First-principles data

compound	symmetry	system	theory	remark	result	measured
Al$_3$InGa$_6$P$_{10}$	P1, triclinic	-	optB88-vdW	-	hole effective mass (harmonic mean over directions) 0.244 mₑ	-
PbGe4SeSTe3	Cm, No. 8	-	DFT-r2SCAN	-	hole effective mass (harmonic mean over directions) 0.354 mₑ; mixing enthalpy with respect to Cm PbGe$_4$S$_2$Te$_3$ and Cm PbGe$_4$Se$_2$Te$_3$ 1.336 meV/atom	-
Cd$_4$AtCl$_7$	P1, triclinic	-	DFT-HSE06	doubtful: it relaxed to a cell whose proportions differ from the given one's by over 8%	hole effective mass (harmonic mean over directions) 4.115 mₑ; mixing enthalpy with respect to I$\bar{4}$2d CdAt$_2$ and I$\bar{4}$2d CdCl$_2$ 2.015 meV/atom	-
Ca$_2$Mn$_3$ReO$_{16}$	Cm, monoclinic	-	r²SCAN+D3(BJ)	doubtful	hole effective mass (harmonic mean over directions) 4.426 mₑ	-
Sc$_4$SiGe$_3$O$_{14}$	P1, triclinic	-	DFT-PBEsol	-	hole effective mass (harmonic mean over directions) 1.630 mₑ; mixing enthalpy with respect to P21/c Sc$_2$Si$_2$O$_7$ and P21/c Sc$_2$Ge$_2$O$_7$ 2.779 meV/atom	-
monoclinic GaTe	C2/m	-	GLLB-SC	-	hole effective mass (harmonic mean over directions) 0.379 mₑ	hole mass = 1.34 m_e (monoclinic)
Cs$_3$Bi$_3$S$_3$TeSe$_2$	Cm, monoclinic	-	r²SCAN+rVV10	doubtful	hole effective mass (harmonic mean over directions) 0.786 mₑ	-
Na2ZrCl6	R-3	sheet, 3 layers	MS-PBEl	-	hole effective mass (harmonic mean over directions) 8.161 mₑ	-
ScTl$_5$S$_4$	C2/m, monoclinic	-	TASK	-	hole effective mass (harmonic mean over directions) 0.492 mₑ	-
CaCd2TeO6	R3	-	DFT-HSE06	-	hole effective mass (harmonic mean over directions) 3.595 mₑ	-
BaPbAl$_4$O$_8$	Pm, monoclinic	-	DFT-HSE06	-	hole effective mass (harmonic mean over directions) 2.417 mₑ; mixing enthalpy with respect to Ama2 BaAl$_2$O$_4$ and Ama2 PbAl$_2$O$_4$ 1.657 meV/atom	-
MgPb$_3$S$_2$Se$_2$	R$\bar{3}$m, rhombohedral	-	r²SCAN+rVV10	-	hole effective mass (harmonic mean over directions) 0.214 mₑ	-
Li$_2$ScSbS$_4$	P2/m, monoclinic	-	LDA (VWN)	-	hole effective mass (harmonic mean over directions) 0.280 mₑ	-
Ga2Si2O7	P21/c	-	DFT-PBEsol	doubtful	hole effective mass (harmonic mean over directions) 4.548 mₑ	-
InAl$_4$As$_3$Sb$_2$	Imm2, orthorhombic	-	DFT-PBEsol	-	hole effective mass (harmonic mean over directions) 0.167 mₑ; Hill-averaged shear modulus G$_H$ 31.59 GPa; E$_{VRH}$ 80.75 GPa; Poisson's ratio (Voigt–Reuss–Hill average) 0.278; empirically predicted hardness H$_V$ 4.771 GPa	-
K$_2$NaNbSe$_4$	I$\bar{4}$2m, tetragonal	-	TASK	-	hole effective mass (harmonic mean over directions) 1.059 mₑ	-
Fr$_2$Zn$_2$Te$_3$	C2/m, monoclinic	-	PBEsol+U	doubtful	hole effective mass (harmonic mean over directions) 0.914 mₑ	-
Zr2TiPt2NiGe3	Imm2	-	DFT-PBEsol	-	hole effective mass (harmonic mean over directions) 0.533 mₑ; Hill-averaged shear modulus G$_H$ 69.42 GPa; E$_{VRH}$ 181.4 GPa; largest normal-mode wavenumber at the simulation cell's Brillouin-zone center 284.4 1/cm; mixing enthalpy with respect to Imm2 Ti$_3$Pt$_2$NiGe$_3$ and Imm2 Zr$_3$Pt$_2$NiGe$_3$ 13.49 meV/atom; Poisson's ratio (Voigt–Reuss–Hill average) 0.307	-
Ag2GaBO4	I-4	-	DFT-HSE06	doubtful	hole effective mass (harmonic mean over directions) 2.878 mₑ	-
K$_2$LiAlP$_2$	Ibam, orthorhombic	-	HSEsol	-	hole effective mass (harmonic mean over directions) 1.793 mₑ	-
Al$_3$Ga$_5$N$_4$P$_4$	P1, triclinic	-	LMBJ	-	hole effective mass (harmonic mean over directions) 0.519 mₑ	-
MgSnSi$_2$O$_6$	R3, rhombohedral	ultrathin sheet, N = 2 layers	HSE06+D3	doubtful	hole effective mass (harmonic mean over directions) 7.191 mₑ	-
BeGaSiN$_3$	Cc, monoclinic	-	DFT-HSE06	-	hole effective mass (harmonic mean over directions) 0.788 mₑ	-
InAl$_4$As$_4$Sb	Imm2, orthorhombic	-	DFT-r2SCAN	-	hole effective mass (harmonic mean over directions) 0.363 mₑ	-